Computed values

DFT-HSE06 run on Ni3Sn-type InTi3, Sn_Ti, site fraction 1/18 finished: substitutional energy = 0.0 eV
LAK run on ordered In0.75Ga0.25Sb (space group Pm-3m, #221) finished: density of states N(E) averaged over approximately EF ± 0.4 eV = 0.543 states/eV per atom
DFT-HSE06 run on La2Ca3 (space group R-3m, #166), (11-20) facet, slab thickness = 5.6 Å finished: calculated VBM–CBM gap = 0.0 eV
DFT-HSE06 run on PdYAs2 (space group P4/nmm, #129), (100) facet, slab thickness = 12.0 Å finished: calculated VBM–CBM gap = 0.0 eV